Simulation summary

A Zn atom (bonded to 5 O; to 4 O without the defect; 2.83 Å from the defect) at interstitial H (charge +1; as a hydroxyl; nearest metals Ga at 2.4 Å, Ga at 2.6 Å, In at 2.6 Å, Zn at 2.8 Å and In at 3.3 Å) in amorphous oxide with a metal composition of In:Ga:Zn = 1:4:1 was studied in r2SCAN (remark: such values missed their lab check; a learned potential made the glass; includes a lasting rearrangement of the glass), where its ⁶⁷Zn quadrupole coupling C_Q (eQV_zz/h) equals -24.8 MHz and its electric-field-gradient (EFG) asymmetry η equals 0.55.

A Zn atom (bonded to 5 O; 2.34 Å from the defect) at interstitial H (charge +1; as a hydroxyl; nearest metals Zn at 2.3 Å, In at 2.6 Å, Ga at 2.8 Å, Zn at 2.9 Å and Ga at 2.9 Å) in amorphous oxide with a metal composition of In:Ga:Zn = 1:3:2 was studied in LAK on r2SCAN geometries (remark: such values missed their lab check; a learned potential made the glass; includes a lasting rearrangement of the glass), where its ⁶⁷Zn quadrupole coupling C_Q (eQV_zz/h) equals 16.9 MHz.

Within r2SCAN, a Zn atom (bonded to 4 O; 2.06 Å from the defect) at an O vacancy (charge +2; the missing O was bonded to 1 Ga and 2 Zn; nearest metals Zn at 2.1 Å, Zn at 2.1 Å, Ga at 2.5 Å, Zn at 2.9 Å and Zn at 3.3 Å) in amorphous Ga-Zn oxide (Ga:Zn = 1:2) (remark: such values missed their lab check; a learned potential made the glass; includes a lasting rearrangement of the glass) is found to have a ⁶⁷Zn quadrupole coupling C_Q (eQV_zz/h) of 16.2 MHz and an electric-field-gradient (EFG) asymmetry η of 0.34.

A Zn atom (bonded to 4 O at 1.92 to 2.05 Å) (the lower in coupling of 2 such) in amorphous In-Zn oxide (In:Zn = 1:2) (defect-free, quenched sample 5) was studied in HSE06 on r2SCAN geometries (remark: such values missed their lab check; a learned potential made the glass), where its ⁶⁷Zn quadrupole coupling C_Q (eQV_zz/h) equals -25.4 MHz.

A Zn atom (bonded to 4 O; 3.86 Å from the defect) at an O vacancy holding two H (charge 0; as two H on metals; the missing O was bonded to 3 In and 1 Zn; nearest metals In at 2.0 Å, In at 2.1 Å, Zn at 2.5 Å, In at 2.6 Å and Zn at 3.2 Å) in amorphous In-Ga-Zn oxide (In:Ga:Zn = 2:1:3) was studied in r2SCAN (remark: such values missed their lab check; a learned potential made the glass), where its ⁶⁷Zn quadrupole coupling C_Q (eQV_zz/h) equals 23.1 MHz and its electric-field-gradient (EFG) asymmetry η equals 0.32.

Within r2SCAN, a Zn atom (bonded to 4 O; 2.33 Å from the defect) at interstitial H (charge -1; as a hydroxyl; nearest metals Zn at 2.2 Å, Zn at 2.3 Å, Zn at 2.3 Å, Zn at 2.4 Å and Zn at 2.5 Å) in amorphous Ga-Zn-O with Ga:Zn = 1:5 (remark: such values missed their lab check; a learned potential made the glass; it may ionize in a larger cell; metals trap two of the electrons, and in HSE06 such forms are almost never as stable as charge +1) is found to have a ⁶⁷Zn quadrupole coupling C_Q (eQV_zz/h) of 36.9 MHz and an electric-field-gradient (EFG) asymmetry η of 0.56.

A Zn atom (bonded to 4 O; 3.56 Å from the defect) at interstitial H (charge -1; as H on metal; nearest metals In at 1.8 Å, In at 2.2 Å, In at 2.8 Å, In at 3.0 Å and In at 3.3 Å) in amorphous In-Zn-O with In:Zn = 5:1 was studied in LAK on r2SCAN geometries (remark: such values missed their lab check; a learned potential made the glass; the structure isn't a minimum in HSE06; usually not the lowest form at this charge), where its ⁶⁷Zn quadrupole coupling C_Q (eQV_zz/h) equals -14.9 MHz.

A Zn atom (bonded to 4 O at 1.94 to 2.03 Å) in amorphous In-Zn oxide (In:Zn = 2:1) (defect-free, quenched sample 4) was studied in r2SCAN (remark: such values missed their lab check; a learned potential made the glass), where its ⁶⁷Zn quadrupole coupling C_Q (eQV_zz/h) equals 11.0 MHz and its electric-field-gradient (EFG) asymmetry η equals 0.77.

A Zn atom (bonded to 4 O; 3.25 Å from the defect) at an O vacancy with one H 2.6 Å away (charge +1; as H on metal; the missing O was bonded to 1 In and 3 Zn; the metals nearest to the vacant site are Zn at 2.4 Å, Zn at 2.6 Å, Zn at 2.7 Å, In at 2.9 Å and Zn at 3.1 Å) in amorphous In-Zn oxide (In:Zn = 1:5) was studied in HSE06 on r2SCAN geometries (remark: such values missed their lab check; a learned potential made the glass; includes a lasting rearrangement of the glass), where its ⁶⁷Zn quadrupole coupling C_Q (eQV_zz/h) equals 26.5 MHz.

A Zn atom (bonded to 4 O; 3.56 Å from the defect) at an O vacancy (charge 0; the missing O was bonded to 1 In and 2 Zn; nearest metals Zn at 1.7 Å, Zn at 1.8 Å, In at 1.8 Å, In at 3.2 Å and Ga at 3.5 Å) in amorphous oxide with a metal composition of In:Ga:Zn = 3:1:2 was studied in HSE06 on r2SCAN geometries (remark: such values missed their lab check; a learned potential made the glass), where its ⁶⁷Zn quadrupole coupling C_Q (eQV_zz/h) equals -32.7 MHz.

A Zn atom (bonded to 4 O; 2.23 Å from the defect) at an O vacancy with one H 4.2 Å away (charge -1; as H on metal; the missing O was bonded to 2 In, 1 Ga and 1 Zn; the metals nearest to the vacant site are In at 1.6 Å, In at 2.0 Å, Zn at 2.2 Å, Ga at 3.3 Å and Ga at 3.4 Å) in amorphous InGaZnO4 was studied in HSE06 on r2SCAN geometries (remark: such values missed their lab check; a learned potential made the glass; metals trap two of the electrons, and in HSE06 such forms are almost never as stable as charge +1; the sign means little, as η is near 1), where its ⁶⁷Zn quadrupole coupling C_Q (eQV_zz/h) equals 30.9 MHz.

A Zn atom (bonded to 4 O; 3.53 Å from the defect) at interstitial H (charge +1; as a hydroxyl; nearest metals Ga at 2.4 Å, Ga at 2.5 Å, Ga at 2.6 Å, Zn at 2.9 Å and Zn at 3.1 Å) in amorphous Ga-Zn-O with Ga:Zn = 1:1 was studied in r2SCAN (remark: such values missed their lab check; a learned potential made the glass; includes a lasting rearrangement of the glass), where its ⁶⁷Zn quadrupole coupling C_Q (eQV_zz/h) equals 22.5 MHz and its electric-field-gradient (EFG) asymmetry η equals 0.23.

Within HSE06 on r2SCAN geometries, a Zn atom (bonded to 4 O at 1.95 to 1.98 Å) in amorphous In-Ga-Zn oxide (In:Ga:Zn = 1:3:6) (defect-free, quenched sample 5) (remark: such values missed their lab check; a learned potential made the glass) is found to have a ⁶⁷Zn quadrupole coupling C_Q (eQV_zz/h) of 11.0 MHz.

A Zn atom (bonded to 4 O at 1.96 to 2.08 Å) (the lower in coupling of 2 such) in amorphous In-Zn-O with In:Zn = 1:3 (pristine, quenched model 5) was studied in HSE06 on r2SCAN geometries (remark: such values missed their lab check; a learned potential made the glass), where its ⁶⁷Zn quadrupole coupling C_Q (eQV_zz/h) equals 18.4 MHz.

A Zn atom (bonded to 5 O; 3.49 Å from the defect) at an O vacancy (charge 0; the missing O was bonded to 3 In and 1 Zn; nearest metals In at 1.9 Å, Zn at 1.9 Å, In at 2.1 Å, In at 3.2 Å and Zn at 3.5 Å) in amorphous oxide with a metal composition of In:Ga:Zn = 3:2:1 was studied in LAK on r2SCAN geometries (remark: such values missed their lab check; a learned potential made the glass; it may ionize in a larger cell), where its ⁶⁷Zn quadrupole coupling C_Q (eQV_zz/h) equals 15.5 MHz.

Within LAK on r2SCAN geometries, a Zn atom (bonded to 5 O; 3.37 Å from the defect) at interstitial H (charge -1; as H on metal; nearest metals Ga at 1.6 Å, Ga at 2.7 Å, Ga at 3.2 Å, Ga at 3.2 Å and Zn at 3.4 Å) in amorphous Ga-Zn-O with Ga:Zn = 5:1 (remark: such values missed their lab check; a learned potential made the glass; usually not the lowest form at this charge; includes a lasting rearrangement of the glass) is found to have a ⁶⁷Zn quadrupole coupling C_Q (eQV_zz/h) of 20.0 MHz.

Within r2SCAN, a Zn atom (bonded to 4 O; 3.24 Å from the defect) at an O vacancy holding two H (charge 0; as two H on metals; the missing O was bonded to 3 In and 1 Zn; nearest metals Zn at 1.9 Å, In at 2.1 Å, In at 2.2 Å, In at 2.8 Å and In at 3.0 Å) in amorphous In-Zn-O with In:Zn = 1:1 (remark: such values missed their lab check; a learned potential made the glass) is found to have a ⁶⁷Zn quadrupole coupling C_Q (eQV_zz/h) of -16.7 MHz and an electric-field-gradient (EFG) asymmetry η of 0.86.

Within HSE06 on r2SCAN geometries, a Zn atom (bonded to 5 O; 3.68 Å from the defect) at an O vacancy holding two H (charge +2; as one H on metal and a hydroxyl; the missing O was bonded to 1 In, 1 Ga and 2 Zn; nearest metals Ga at 1.9 Å, Zn at 2.0 Å, In at 2.6 Å, Ga at 3.3 Å and Zn at 3.5 Å) in amorphous oxide with a metal composition of In:Ga:Zn = 1:1:4 (remark: such values missed their lab check; a learned potential made the glass; the structure isn't a minimum in HSE06) is found to have a ⁶⁷Zn quadrupole coupling C_Q (eQV_zz/h) of 15.0 MHz.

Within r2SCAN, a Zn atom (bonded to 4 O at 1.90 to 2.07 Å) (the higher in coupling of 2 such) in amorphous oxide with a metal composition of In:Ga:Zn = 5:1:6 (pristine, quenched model 5) (remark: such values missed their lab check; a learned potential made the glass; the sign means little, as η is near 1) is found to have a ⁶⁷Zn quadrupole coupling C_Q (eQV_zz/h) of 21.5 MHz and an electric-field-gradient (EFG) asymmetry η of 0.93.